Simulation summary

FePtNi2 (space group I4/mmm), neutral Ni vacancy (site 2 of 2), 48-atom cell, from the pure elements by PBEsol → defect formation enthalpy ΔH_f 1.68 eV
V₄AuC₂S (space group P-6m2), neutral point defect v_S, 32-atom cell, chemical potentials of the pure elements by BEEF-vdW → defect formation enthalpy ΔH_f 1.98 eV
Bi₃NbO₇ (space group C222₁), neutral point defect V_O (site 3 of 5), 44-atom cell, chemical potentials of the pure elements by SevenNet-l3i5 (machine-learned potential) → defect formation enthalpy ΔH_f 3.13 eV
Ga₆AlSb₇ (space group Cm), neutral point defect V_Ga (site 6 of 6), 42-atom cell, chemical potentials of the pure elements by LDA (remark: doubtful: it includes the strain energy of another functional's geometry) → defect formation enthalpy ΔH_f 2.25 eV
NbOBrI₂ (space group C2), neutral point defect V_I (site 1 of 2), 30-atom cell, chemical potentials of the pure elements by r²SCAN+D3(BJ) → defect formation enthalpy ΔH_f 1.76 eV
Ga₂Al (space group P4/mmm), neutral point defect Ga_Al, supercell size: 54 atoms, chemical potential limit: Ga-rich by r²SCAN+SOC (remark: doubtful: it includes the strain energy of another functional's geometry) → defect formation enthalpy ΔH_f 0.50 eV
Y₂IrRh₃Ge₄ (space group P-4m2), neutral point defect V_Y, 30-atom cell, chemical potentials of the pure elements by LDA (remark: doubtful: it includes the strain energy of another functional's geometry) → defect formation enthalpy ΔH_f 4.37 eV
AuAg₄In₇ (space group Amm2), neutral point defect Bᵢ, 24-atom cell, chemical potentials of the pure elements by r2SCAN → defect formation enthalpy ΔH_f 1.73 eV
Ti2Pd2InGa (space group P-6m2), neutral In vacancy, 36-atom cell, from the pure elements by PET-OMat-S (machine-learned potential) → defect formation enthalpy ΔH_f 1.17 eV
SrCu₃Ge₂ (space group P6₃/mmc), neutral point defect V_Ge, 36-atom cell, chemical potentials of the pure elements by HSE06 (remark: doubtful: it includes the strain energy of another functional's geometry) → defect formation enthalpy ΔH_f 0.93 eV
In₄AsSb₃ (space group Pm), neutral point defect V_Sb (site 3 of 3), 32-atom cell, chemical potentials of the pure elements by HSE06 (remark: doubtful: it includes the strain energy of another functional's geometry) → defect formation enthalpy ΔH_f 2.51 eV
SiGe (space group Amm2), neutral point defect Geᵢ, (10-10) biaxial strain ε = +1.5%, 32-atom cell, Ge-rich limit by HSE06 (remark: doubtful: it includes the strain energy of another functional's geometry) → defect formation enthalpy ΔH_f 3.91 eV
Co₅CuAl₆ (space group Cmmm), neutral point defect V_Co (site 2 of 3), 36-atom cell, chemical potentials of the pure elements by PET-OMat-S (machine-learned potential) → defect formation enthalpy ΔH_f 1.22 eV
Ta₅Se₂, neutral point defect V_Ta (next to 14 Ta) in a sheet, supercell size: 28 atoms, chemical potential limit: Se-rich by r2SCAN → defect formation enthalpy ΔH_f 3.89 eV
nickel sulfate (NiSO₄) (space group Cmcm), neutral point defect V_S, 48-atom cell, chemical potentials of the pure elements by PBEsol (remark: not the ground state) → defect formation enthalpy ΔH_f 7.71 eV
InSbGeTe₄ (space group R3m), neutral point defect Sb_Te (next to 3 Ge and 3 Sb), 28-atom cell, chemical potentials of the pure elements by LDA (remark: doubtful: it includes the strain energy of another functional's geometry) → defect formation enthalpy ΔH_f 0.73 eV
FeCo₁₄Ge (space group P4/mmm), neutral point defect V_Co (site 1 of 5), 32-atom cell, chemical potentials of the pure elements by PET-OMat-S (machine-learned potential) → defect formation enthalpy ΔH_f 2.13 eV
In7P2As2Sb3 (space group P1), neutral In vacancy (site 6 of 7), 28-atom cell, from the pure elements by r2SCAN → defect formation enthalpy ΔH_f 3.06 eV
Pb₅Sn₃Te₈ (space group Cmmm), neutral point defect V_Pb (site 1 of 3), 32-atom cell, chemical potentials of the pure elements by OFR2 (remark: doubtful: it includes the strain energy of another functional's geometry) → defect formation enthalpy ΔH_f 2.04 eV
LaYIn6 (space group P-6m2), neutral Y-on-In antisite (site 2 of 2), 24-atom cell, from the pure elements by LAK (remark: doubtful: it includes the strain energy of another functional's geometry) → defect formation enthalpy ΔH_f 0.24 eV
HfV3C4 (space group R-3m), neutral Hf-on-V antisite (site 1 of 2), 32-atom cell, from the pure elements by SevenNet-0 (machine-learned potential) → defect formation enthalpy ΔH_f -0.19 eV
Hf3Sn2S3Se7 (space group P3m1), neutral S vacancy (site 2 of 3), 45-atom cell, from the pure elements by rVV10 (remark: doubtful) → defect formation enthalpy ΔH_f 4.08 eV
La3PtSi3 (space group P-1), neutral Kr interstitial, 28-atom cell, from the pure elements by PET-MAD-S 1.6 (machine-learned potential) → defect formation enthalpy ΔH_f 5.00 eV
Sr₂PdPt₃Sb₄ (space group P-4m2), neutral point defect Sb_Sr, 30-atom cell, chemical potentials of the pure elements by HSE06 (remark: doubtful: it includes the strain energy of another functional's geometry) → defect formation enthalpy ΔH_f 2.81 eV
trivanadium heptoxide (V₃O₇) (space group Pmmn), neutral point defect v_V (8-fold site), supercell size: 40 atoms, chemical potential limit: O-rich by HSE06+D3(BJ) (remark: doubtful: it includes the strain energy of another functional's geometry) → defect formation enthalpy ΔH_f 2.40 eV
Ba₇Bi₃O₂ (space group I4/mmm), neutral point defect V_Bi (12-fold site), 24-atom cell, chemical potentials of the pure elements by MACE-MPA-0 (machine-learned potential) → defect formation enthalpy ΔH_f 3.62 eV
YPd₂Zn₄ (space group P4₂/mnm), neutral point defect V_Pd, 28-atom cell, chemical potentials of the pure elements by SOGGA (remark: doubtful: it includes the strain energy of another functional's geometry) → defect formation enthalpy ΔH_f 1.87 eV
AgTl₂AsSe₄ (space group P1), neutral point defect Hᵢ, 32-atom cell, chemical potentials of the pure elements by r2SCAN (remark: doubtful: it includes the strain energy of another functional's geometry) → defect formation enthalpy ΔH_f 1.25 eV
Ta₅Rh (space group Cmmm), neutral point defect V_Ta (next to 4 Rh and 4 Ta), supercell size: 36 atoms, chemical potential limit: Ta-rich by r2SCAN → defect formation enthalpy ΔH_f 3.13 eV
V₆Mo₅Ir (space group Immm), neutral point defect Ir_Mo (site 2 of 3), 24-atom cell, chemical potentials of the pure elements by rMS-RPBEl (remark: doubtful: it includes the strain energy of another functional's geometry) → defect formation enthalpy ΔH_f -1.18 eV
Nb₄InSiC₂ (space group P-6m2), neutral point defect V_In, 32-atom cell, chemical potentials of the pure elements by PBEsol → defect formation enthalpy ΔH_f 2.51 eV
CsAgSnCl₆ (space group P312), neutral point defect Cuᵢ, 27-atom cell, chemical potentials of the pure elements by HSE06 → defect formation enthalpy ΔH_f 0.61 eV